DFT results

Q: What does r²SCAN with hybrid band edges give for a 4H-SiC channel with an a-Zr0.9Ta0.1O2.05 dielectric (remark: a learned potential made the glass)?
A: The valence band offset (4H-SiC relative to Zr0.9Ta0.1O2.05) is 2.094 eV.

Task: estimate the r²SCAN with HSE06 band edges result for BaTa on amorphous HfSiO4 (remark: a learned potential made the glass; doubtful).
Answer: hole injection barrier 5.255 eV

Q: What does r²SCAN with HSE06 band edges give for a Ta3Nb gate electrode on a-ZrO2 (remark: a learned potential made the glass; doubtful)?
A: The hole injection barrier is 3.981 eV.

Q: What does r²SCAN with HSE06 band edges give for a crystalline NbZn gate electrode on a-HfSiO4, interfacial oxygen 2 nm⁻² (remark: a learned potential made the glass; doubtful)?
A: The hole injection barrier is 4.317 eV.

Q: What does r²SCAN with hybrid band edges give for a GaN channel with an a-Lu0.8Sc0.2O1.5 dielectric (remark: a learned potential made the glass)?
A: The valence band offset (GaN relative to Lu0.8Sc0.2O1.5) is 1.394 eV.

Q: What does r²SCAN with HSE06 band edges give for largely disordered Ca3Lu on amorphous ZrO2 with 7 O/nm² between them (remark: a learned potential made the glass; doubtful)?
A: The hole injection barrier is 4.483 eV.

Task: estimate the r²SCAN with hybrid band edges result for a 4H-SiC channel with an a-Be0.9Ba0.1O dielectric (remark: a learned potential made the glass).
Answer: valence band offset (4H-SiC relative to Be0.9Ba0.1O) 2.663 eV

Task: estimate the r²SCAN with hybrid band edges result for a GaN channel with an a-Ti0.8Ba0.2O1.8 dielectric (remark: a learned potential made the glass).
Answer: valence band offset (GaN relative to Ti0.8Ba0.2O1.8) 0.827 eV

Task: estimate the r²SCAN with HSE06 band edges result for a largely disordered Ba gate electrode on a-ZrO2, interfacial oxygen 2 nm⁻² (remark: a learned potential made the glass; doubtful).
Answer: hole injection barrier 4.403 eV

Q: What does r²SCAN with HSE06 band edges give for crystalline Ni on amorphous ZrO2 with 2 O/nm² between them (remark: a learned potential made the glass; doubtful)?
A: The hole injection barrier is 2.998 eV.

Q: What does r²SCAN with hybrid band edges give for a 4H-SiC channel with an a-Ta0.8Tb0.2O2.3 dielectric (remark: a learned potential made the glass; 4f levels left out)?
A: The valence band offset (4H-SiC relative to Ta0.8Tb0.2O2.3) is 2.298 eV.

Task: estimate the r²SCAN+rVV10 with HSE06 band edges result for monolayer BiOBr on NiSi2(110) (remark: this method failed a lab check: a barrier's change between two contacts, against spectra).
Answer: hole injection barrier 3.269 eV